First-principles data

rock-salt ScP was studied in HISS, where its frequency of the highest optical mode at Γ in the computed cell equals 332.2 cm⁻¹.